We ran r2SCAN on Ni8Ge2B3 [#59] and found that its worst-axis resistivity scaling figure of merit ρ_0 × λ is 29.1 ×10⁻¹⁶ Ω m².

We ran r2SCAN+rVV10 on Y2ZrSb3 [#139] and found that its electric field gradient (EFG) V_zz at yttrium nuclei is 1.61 ×10²¹ V/m², its yttrium electric field gradient (EFG) asymmetry parameter is 0.00, its electric field gradient (EFG) V_zz at zirconium nuclei is -4.46 ×10²¹ V/m², its zirconium electric field gradient (EFG) asymmetry parameter is 0.00, its absolute value of eQV_zz/h at the zirconium nucleus is 19.0 MHz and its Zr NQR frequency ν_NQR (highest line) is 5.69 MHz.

We ran r2SCAN+rVV10 on CsLiSnSe2 [C2/m] and found that its electric field gradient (EFG) V_zz at cesium nuclei is -8.11 ×10²¹ V/m², its cesium electric field gradient (EFG) asymmetry parameter is 0.54, its absolute value of eQV_zz/h at the cesium nucleus is 0.673 MHz, its Cs NQR frequency ν_NQR (highest line) is 0.140 MHz, its electric field gradient (EFG) V_zz at lithium nuclei is -0.047 ×10²¹ V/m² and its lithium electric field gradient (EFG) asymmetry parameter is 0.32.

When La3NiPd2Sn3 [#189] is calculated with r2SCAN, the L* is 76, the CIELAB a* (+ red, − green) is 1, the b* is 0.00 and the C*_ab is 1.